First-principles data

Task: estimate the LDA result for the (0001) surface plane of hcp Mg (15.4 Å film) (remark: doubtful: it includes the strain energy of another functional's geometry).
Answer: surface energy 0.62 J m-2
Experimentally, Mg (P63/mmc) has a mean surface energy of 0.79 J/m².

Task: estimate the PET-OMAD-S (machine-learned potential) result for the (100) surface plane of Sc4AlN5 in C2/m, No. 12 (13.6 Å film).
Answer: surface energy 3.42 J m-2

Task: estimate the SevenNet-l3i5 (machine-learned potential) result for the (0001) surface plane of ScInO3 in R-3, No. 148 (9.6 Å film).
Answer: surface energy 1.00 J m-2

Task: estimate the PBE result for the (10-10) surface plane of 1T-RhTe2 in P-3m1, No. 164 (16.9 Å film) (remark: doubtful: it includes the strain energy of another functional's geometry).
Answer: surface energy 0.63 J m-2

Q: What does BLYP give for the (11-20) surface of CoCuSi4 in R-3m (5.8 Å film) (remark: doubtful: it includes the strain energy of another functional's geometry)?
A: The surface energy is 0.65 J m-2.

Q: What does PBEsol give for the (001) surface plane of TaNO in C2/m, No. 12 (12.8 Å film)?
A: The surface energy is 1.26 J m-2.

Task: estimate the PBEsol result for the (11-20) surface of CSi3 in R3m (4.9 Å film).
Answer: surface energy 1.18 J m-2

Task: estimate the PET-OMat-S (machine-learned potential) result for the (110) surface plane of TaNbN2 in Cmc21, No. 36 (8.2 Å film).
Answer: surface energy 2.61 J m-2

Q: What does PET-OMat-S (machine-learned potential) give for the (010) surface plane of Cd3HgZnTe5 in Cm, No. 8 (9.1 Å film)?
A: The surface energy is 0.17 J m-2.

Task: estimate the BLYP result for the (100) surface of TiSi in Cmmm (14.5 Å film) (remark: doubtful: it includes the strain energy of another functional's geometry).
Answer: surface energy 0.94 J m-2

Task: estimate the PBEsol result for the (001) surface of ZrGe2 in Cmcm (3.8 Å film).
Answer: surface energy 1.47 J m-2

Task: estimate the PBE result for the (11-20) surface plane of TiCrSe2 in P-3m1, No. 164 (3.6 Å film) (remark: doubtful: it includes the strain energy of another functional's geometry).
Answer: surface energy 0.28 J m-2

Q: What does PBEsol give for the (11-20) surface plane of Al2NP in P3m1, No. 156 (8.7 Å film) (remark: doubtful: it includes the strain energy of another functional's geometry)?
A: The surface energy is 0.42 J m-2.

Task: estimate the PBEsol result for the (110) surface of ScAlN2 in P4/mmm (6.4 Å film).
Answer: surface energy 1.21 J m-2

Task: estimate the LDA result for the (110) surface plane of RhPtAl2 in P4/mmm, No. 123 (4.4 Å film).
Answer: surface energy 1.88 J m-2

Q: What does CHGNet 0.3.0 (machine-learned potential) give for the (110) surface of GeSiO4 in I41md (8.7 Å film)?
A: The surface energy is 0.67 J m-2.

Task: estimate the MACE-MPA-0 (machine-learned potential) result for the (10-11) surface plane of SnSe2 in P6222, No. 180 (10.1 Å film) (remark: doubtful: the cells may differ in a second way, such as a distortion that only some of them made, so their differences needn't come from the stated change).
Answer: surface energy 0.04 J m-2

Q: What does LDA give for the (110) surface plane of rock-salt PbSe (6.4 Å film)?
A: The surface energy is 0.66 J m-2.

Task: estimate the EAM (force field) result for the (110) surface plane of Fe2CoAl in P4/mmm, No. 123 (3.9 Å film).
Answer: surface energy 1.57 J m-2

Q: What does PET-MAD-S 1.6 (machine-learned potential) give for the (11-20) surface of GaAlN2 in P3m1 (7.8 Å film)?
A: The surface energy is 2.19 J m-2.

Task: estimate the MACE-MPA-0 (machine-learned potential) result for the (110) surface plane of Heusler TiCo2Mn (4.1 Å film).
Answer: surface energy 1.85 J m-2

Task: estimate the r2SCAN result for the (10-10) surface plane of MgYGa in P-62m, No. 189 (18.5 Å film) (remark: doubtful: it includes the strain energy of another functional's geometry).
Answer: surface energy 1.44 J m-2

Task: estimate the EAM (force field) result for the (001) surface plane of face-centered cubic Pd (9.8 Å film).
Answer: surface energy 1.36 J m-2
When Pd (fcc, Fm-3m) is measured, the mean surface energy is 2.1 J/m².

Q: What does LDA give for the (100) surface plane of WGeSi in I4mm, No. 107 (8.1 Å film) (remark: doubtful: it includes the strain energy of another functional's geometry)?
A: The surface energy is 2.64 J m-2.

Q: What does PBE give for the (100) surface plane of GaB2As3 in Imm2, No. 44 (7.2 Å film)?
A: The surface energy is 0.78 J m-2.

Task: estimate the SevenNet-l3i5 (machine-learned potential) result for the (001) surface plane of KF in Fm-3m, No. 225 (5.3 Å film).
Answer: surface energy 0.19 J m-2

Task: estimate the r2SCAN result for the (10-10) surface plane of HfZr2CN2 in P-3m1, No. 164 (11.2 Å film) (remark: doubtful: it includes the strain energy of another functional's geometry).
Answer: surface energy 2.80 J m-2

Q: What does MS2 give for the (110) surface of HgTe in F-43m (11.5 Å film) (remark: doubtful: it includes the strain energy of another functional's geometry)?
A: The surface energy is 0.17 J m-2.

Task: estimate the PET-MAD-S 1.6 (machine-learned potential) result for the (100) surface plane of TiMo in Cmmm, No. 65 (11.1 Å film).
Answer: surface energy 2.70 J m-2

Task: estimate the r²SCAN+rVV10 result for the (110) surface plane of YScInN3 in I4mm, No. 107 (7.0 Å film).
Answer: surface energy 1.24 J m-2

Task: estimate the MACE-MPA-0 (machine-learned potential) result for the (100) surface plane of LiFeAs in P4/nmm, No. 129 (5.7 Å film).
Answer: surface energy 1.06 J m-2

Q: What does PET-OMat-S (machine-learned potential) give for the (010) surface plane of MnP-type PtGe in Pnma, No. 62 (3.7 Å film)?
A: The surface energy is 0.61 J m-2.